Sr16GeV7O32 [P-1] / r2SCAN+U / heat of formation -3.0 eV/atom
Ni3B [Pnma] / r²SCAN / heat of formation -0.2 eV/atom; vs expt.: formation enthalpy -88.9 kJ/mol (orthorhombic, 298 K)
Mg7SiN6 [Ibam] / r²SCAN / heat of formation -1.0 eV/atom
CuAl2-type Cr2B / r²SCAN / heat of formation -0.2 eV/atom
Co9Ge4B2 [I-42m] / r²SCAN / heat of formation -0.1 eV/atom
LiLa2Ge3 [Fmmm] / r2SCAN+rVV10 / heat of formation -0.8 eV/atom
HfTi2Sn [Cmcm] / r²SCAN / heat of formation -0.3 eV/atom
Sn8WO12(SO4)7 [C2] / r2SCANh / heat of formation -1.6 eV/atom
V2WCr [Fm-3m] / r²SCAN / heat of formation 0.0 eV/atom
TcCo5In2 [I4/mmm] / r²SCAN / heat of formation 0.2 eV/atom
Sc3Fe2Si3 [Cmcm] / r²SCAN / heat of formation -0.7 eV/atom
orthorhombic La2TiO5 / HSEsol / heat of formation -3.6 eV/atom
La4Ru [I41/amd] / r2SCAN+rVV10 / heat of formation -0.2 eV/atom
ErAlF6 [Fm-3m] / r2SCAN+rVV10 / heat of formation -4.2 eV/atom
1T-NbTe2 / r2SCAN+rVV10 / heat of formation -0.5 eV/atom
Hf3N2 [Immm] / r²SCAN / heat of formation -1.5 eV/atom
NaGaP [C2/m] / r2SCAN+rVV10 / heat of formation -0.4 eV/atom
Nb3Te2 [I4/mmm] / rev-vdW-DF2 / heat of formation -0.3 eV/atom
Sc3SbTe2 [R-3m] / r2SCAN+rVV10 / heat of formation -1.3 eV/atom
PdSeO3 [P21/m] / optB86b-vdW / heat of formation -0.7 eV/atom
Al2CO [R-3m] / r²SCAN / heat of formation -1.4 eV/atom
TmIn3Al8P12 [P1] / r²SCAN / heat of formation -0.7 eV/atom
Ag6SiO4(SO4) [I41/amd] / r²SCAN / heat of formation -1.1 eV/atom
L21 Fe2CrAl / r²SCAN / heat of formation 0.0 eV/atom